First-principles data

Formula  Symmetry  Case  Method  Near-Fermi-level density of states (DOS, window half-width ≈ 0.4 eV) [states/eV per atom]
Sr5Ag2Zn  Fmmm  Y substituting for Sr (9-fold site), 1 in 20  HSE12s  0.728